Computed values

We ran PBEsol on W₂Ir₃Ru₃ (space group No. 164) and found that its electronic DOS in a window of about ±0.4 eV centered on the Fermi energy is 0.578 states/eV per atom, its arithmetic mean of the Voigt and Reuss shear moduli is 221.2 GPa, its VRH Young's modulus is 552.6 GPa, its stiffness matrix element C11 is 671.0 GPa, its stiffness matrix element C12 is 214.1 GPa and its stiffness matrix element C13 is 200.0 GPa.
When ScAsO₃ (space group No. 160) is calculated with r2SCAN+D3(BJ), the εs is 9.2.
When BeCo2Si (space group P4/mmm) is calculated with GW (G0W0 from PBEsol), the calculated bandgap energy is 0.00 eV.
We ran PBEsol on Sr₂LaTaO₆ (space group No. 12) ((001) plane strained biaxially by -3%) and found that its calculated bandgap energy is 3.41 eV.
When Ca₅P₈ (space group No. 12) ((001) plane strained biaxially by +2%) is calculated with PBEsol, the electron effective mass is 0.49 mₑ.
When FePt2 (space group I41/amd) is calculated with PBEsol (remark: not the ground state), the magnetization M is 0.00 Bohr magnetons per atom.
We ran r2SCAN+rVV10 on C₁₀HgMn₂O₁₀ (space group No. 2) (+4.5% (010) biaxial strain, out-of-plane dimension fixed) and found that its softest optical mode frequency at q = 0 (negative if unstable) is 40.19 cm^-1.
When InAl4N4As (space group I-4) is calculated with PBEsol, the transverse acoustic velocity vT in polycrystalline form is 4.149 km s⁻¹ and the Debye temperature derived from elastic moduli is 581.5 K.
When Ti4InO3 (space group P63/mmc) (on the lattice of Ti4InN3) is calculated with MVS, the electronic DOS in a window of about ±0.4 eV centered on the Fermi energy is 0.558 states/eV per atom.
When Sr₂CuF₆ (space group No. 64) (uniaxial [100] strain of +1%, laterally clamped) is calculated with PET-OMat-S (machine-learned potential), the E_strained − E_unstrained is 0.585 meV atom⁻¹ and the uniaxial stress (+ tensile, − compressive) is 1.195 GPa.
When Ti₂VSnSe₈ (space group No. 156) is calculated with PBEsol+DMFT, the maximum long-time d-shell magnetic moment in the paramagnetic phase is 1.080 Bohr magnetons, the maximum equal-time d-shell moment is 2.051 Bohr magnetons and the quasiparticle mass enhancement factor m*/mb is 1.874.
We ran r2SCAN+rVV10 on NiTi (space group No. 147) and found that its electronic DOS in a window of about ±0.4 eV centered on the Fermi energy is 1.075 states/eV per atom.